* clean anatase TiO₂(101), surface Ti atom (bonded to 5 O and H; 0.9 Å below the adsorbate-free surface's top heavy atom) beside intact adsorbed trisilylamine, coverage 0.86 per nm²: PBEsol ΔSCF on r2SCAN+rVV10 geometries (remark: its lab check passed, but had no case like this; at best metastable, as a reacted form is lower; less sure, as electrons probably drifted into a level that the hole pulls down; less sure for a transition metal in a compound) Ti 2p3/2 chemical shift referenced to the substrate's own Ti 2p3/2 line -0.16 eV